Computed values

crystal	space group	theory	volume [Å³/atom]
hexagonal PaCu2Sn	P63/mmc, no. 194	DFT-r2SCAN	18.8
triclinic C15H17IO3	P-1, no. 2	r²SCAN+rVV10	9.3
SrCaMnO4	I4mm	r²SCAN+U	12.2
orthorhombic CaNi2Ga5	Immm, no. 71	DFT-r2SCAN	16.4
tetragonal MgSn3Te4	P4/mmm, no. 123	r²SCAN+rVV10	30.5
orthorhombic In2Bi	Cmcm, no. 63	r²SCAN+rVV10	28.4
triclinic RbPBr3	P-1, no. 2	r²SCAN+rVV10	33.5
orthorhombic CsHgNiF6	Imma, no. 74	r²SCAN+U	16.1